DFT results

Task: estimate the DFT-r2SCAN result for Mo substituting for Cu at the (211) twin boundary in θ-CuAl2 (substituting on the most compressed Cu site, one solute atom per 0.74 nm²) (remark: not checked against measurements).
Answer: impurity segregation energy with respect to a substitutional lattice site in bulk CuAl2 (negative if bound) -0.09 eV

Task: estimate the HSE06 (partly with r²SCAN force constants) + T-matrix and Boltzmann transport result for N on Se's site in zinc-blende ZnSe (F-43m) (charge -1, no free-carrier scattering, 1e20 defects/cm³) (remark: the same calculation in r2SCAN missed its lab check on dopants that give free carriers; the defect's scattering is probably a little low).
Answer: ⟨τph-def⁻¹⟩ at 0.5 THz (IFC perturbation only) 0.015 ns⁻¹, ⟨τph-def⁻¹⟩ at 1 THz (IFC perturbation only) 0.46 ns⁻¹, ⟨τph-def⁻¹⟩ at 1.5 THz (IFC perturbation only) 5.0 ns⁻¹, ⟨τph-def⁻¹⟩ at 2 THz (IFC perturbation only) 30 ns⁻¹ and ⟨τph-def⁻¹⟩ at 3 THz (IFC perturbation only) 100 ns⁻¹

Task: estimate the harmonic transition-state theory on optB88-vdW//rev-vdW-DF2 result for Ir(acac)(CO)2* → Ir(CH3C(O)CC(CH3)O)(CO)2* + H* on Ir(211) with 4.4 preadsorbed Al atoms per nm² (1.82 nm² cell, acac: acetylacetonate) (remark: the same calculation in rev-vdW-DF2 missed its lab check on clean surfaces' barriers; only an estimate, as no saddle converged; may be too fast, as any rise to the separated fragments isn't counted).
Answer: log10 of the reactive sticking probability at 300 °C 0.0

Q: What does rev-vdW-DF2 give for an anti-aligned MgCl2-on-ZrS2 bilayer in the AbC BaC registry (site letters run upward, cations lowercase and anions uppercase, layers constrained to equal in-plane lattice constants) (remark: not checked against measurements)?
A: The VB edge position relative to E_vac on the upper side is -6.499 eV and the conduction-band minimum (CBM) measured from the upper-surface vacuum level is -5.421 eV.

Task: estimate the PBEsol on HSE06 geometries result for a substitutional tungsten impurity at the hafnium site adjacent to a substitutional aluminum impurity at the hafnium site in monoclinic hafnia (No. 14) (charge -1, spin 1, about C1 symmetry, nucleus: Hf with 7 O at 2.03 to 2.27 Å, 3.3 Å from the atom with the most spin) (remark: hardly checked against measurements for such a metal; the isotropic part lacks core polarization).
Answer: ¹⁷⁷Hf isotropic hyperfine parameter a_iso 5.57 MHz and dipolar ¹⁷⁷Hf hyperfine coupling constant T (A∥ = a_iso + 2T) 0.24 MHz

Task: estimate the transition-state theory on rev-vdW-DF2//r²SCAN+rVV10 result for the etch step (*Ge)GeF3 + HF(g) → *GeH + GeF4(g) (HF breaking the last Ge-Ge back bond; once the site has reacted with 2 F2) on Si0.5Ge0.5(100)(2×1) with one F per dimer atom (lateral cell area of 1.22 nm²) (remark: r2SCAN+rVV10 missed its lab check on barriers; one random arrangement of the alloy).
Answer: lg(r/s⁻¹) per free surface site at 25 °C, starting from the gas at a pressure of 1 Torr -23.1, lg(r/s⁻¹) per free surface site at 250 °C, starting from the gas at a pressure of 1 Torr -12.2, lg(r/s⁻¹) per free surface site at 600 °C, starting from the gas at a pressure of 1 Torr -6.3, log10 k_ads→TS (s⁻¹) at 25 °C, adsorbed state as reactant -19.0, log10 k_ads→TS (s⁻¹) at 250 °C, adsorbed state as reactant -5.7 and log10 k_ads→TS (s⁻¹) at 600 °C, adsorbed state as reactant 1.4

Task: estimate the r²SCAN ΔSCF on r²SCAN+rVV10 geometries result for an O atom (in a molecule with no bond to the surface; bonded to C and Si; accepting an H bond from O; one of 2 alike) of intact adsorbed SiHMe(OEt)2 on α-cristobalite SiO2(101) slab with single (Q3) silanols at a coverage of 4.9 nm⁻² (surface coverage 0.61 nm⁻²) (remark: not checked against measurements).
Answer: core-level O 1s binding-energy shift (relative to O bonded to C and Si in gaseous SiHMe(OEt)2) 0.58 eV, initial-state part of the O 1s shift (relative to O bonded to C and Si in gaseous SiHMe(OEt)2) 1.34 eV and final-state (screening) part of the O 1s shift (relative to O bonded to C and Si in gaseous SiHMe(OEt)2) -0.76 eV

Q: What does PBEsol on HSE06 geometries give for a substitutional manganese impurity at the aluminum site in 2H-aluminum nitride (charge +1, spin 3/2, about Cs symmetry, nucleus: Mn with 4 N at 1.87 to 1.90 Å, part of the defect and with the most spin)?
A: The site spin magnetisation (Voronoi-cell integration) is 2.662 electrons.

Q: What does ωB97M-V//ωB97X-D3(BJ) give for the product complex of the gas-phase silylation NiCp(NO) + SiH4 → Ni(SiH3)(NO) + CpH (singlet spin state) (remark: not checked against measurements; spin-contaminated)?
A: The enthalpy minus the summed enthalpies of the isolated reactants, all at 298 K is 80.3 kJ mol⁻¹.

Task: estimate the PBEsol on HSE06 geometries result for a substitutional tantalum impurity at the zirconium site adjacent to a substitutional nitrogen impurity at the oxygen site in monoclinic zirconium dioxide (charge -1, spin 1/2, on the O site with 4 Zr at a mean 2.21 Å, about C1 symmetry, nucleus: Zr with 7 O at 2.05 to 2.29 Å, 3.48 Å from the atom with the most spin) (remark: hardly checked against measurements for such a metal; the isotropic part is numerically unsure by about 3 MHz; the isotropic part lacks core polarization).
Answer: a_iso(⁹¹Zr) -8.74 MHz

Task: estimate the DFT-PBEsol result for sphalerite-type AlN with Be and Ti occupying 8.33% and 8.33% of the cation sublattice, respectively (cell and ions relaxed to zero stress, single Al40Be4Ti4N48 SQS cell) (remark: not checked against measurements).
Answer: a-axis length 4.365 Å

Q: What does LAK on r²SCAN geometries give for an In atom (bonded to 6 O at 2.16 to 2.28 Å) in indium gallium oxide (amorphous, 2 In per 1 Ga) (undefected host, quenched structure no. 8) (remark: such values missed their lab check, which had only other elements; a learned potential made the glass; the sign means little, as η is near 1)?
A: The QCC C_Q for In-115 is -120 MHz.

Task: estimate the r²SCAN+rVV10 result for the reaction In-O + H2 → In-H + H-O of one molecule with one In-O bond in amorphous-phase In2O3 (representative In–O bond of 2.11 Å, attacked In 5-coordinated by O, leaving O bonded to 4 In at 99°, 117° and 126° to the bond, product state) (remark: a learned potential made the glass; other bonds change too; reducing the cations instead may be far more favourable).
Answer: separation between the In under attack and the departing O 3.02 Å, In–H distance (attacked atom to the molecule's attacking atom) 1.77 Å, distance between the attacking H of the molecule and the transferred H 1.22 Å and interatomic distance between the departing O and the migrating H 1.00 Å

Q: What does rev-vdW-DF2 give for AlI3 adsorbed on Al/Rh-terminated RhAl(110) precovered with 11.9 F per nm² (1.01 nm² cell) (remark: the surface itself rearranges; the layer rearranges into a lower form than its reference; an adsorbed state may be short-lived; it may split as it lands; the layer has a lower arrangement that the search missed; may include a further rebuilding of the surface)?
A: The Bader charge on the adsorbate (net) is 0.72 e, the ΔΦ_ads is -1.06 eV and the highest adsorbate normal-mode frequency (harmonic approximation) is 458 cm-1.

Q: What does DFT-HSE06 give for Hf on Al's site in θ-Al2O3 (C2/m) (charge 0, spin 1/2, on the Al site with 6 O at a mean 1.93 Å, about Cs symmetry, nucleus: Al with 6 O at 1.81 to 1.99 Å, 3.05 Å from the atom with the most spin, mean of 2 alike) (remark: the isotropic part lacks core polarization)?
A: The isotropic component of the aluminum-27 hyperfine interaction is 65.4 MHz and the ²⁷Al anisotropic hyperfine constant b (A∥ = a + 2b) is 1.72 MHz.

Task: estimate the r²SCAN with half a core hole result for an O atom (neighbours In at 2.05 Å (which has 5 O), In at 2.08 Å (5 O), In at 2.12 Å (6 O)) in amorphous In-Ga oxide (In:Ga = 3:1) (defect-free, quenched sample 5, 1 eV broadening, energy scale calibrated to ZnO's measured peak) (remark: not checked against measurements; a learned potential made the glass).
Answer: O K-edge absorption cross section at the 1st of 4 peaks 0.99 Mb, σ_peak (O K-edge, 2nd of 4 peaks) 1.19 Mb, maximum cross-section of the 3rd of 4 peaks in the O K-edge absorption spectrum 0.84 Mb and cross section at the 4th of 4 maxima in the O K-edge XANES 0.40 Mb